Compound, Method, Remark, Binding energy of the free neutral atom to the sheet (positive if bound) [eV]
Cr adsorbed on free-standing monolayer 1T-SnS2, HSE06, "the adatom has sunk in, nearly as a split interstitial; not checked against measurements", 2.60
N interstitial embedded within the layer of free-standing monolayer InSe, HSE06, not checked against measurements, 2.06
in-layer Ru interstitial defect in free-standing ML 2H-WSe2, r2SCAN+rVV10, the same atoms are lower as another defect; not checked against measurements, 1.88
K adatom on free-standing penta-PdSe2 monolayer, r2SCAN+rVV10, not checked against measurements, 2.14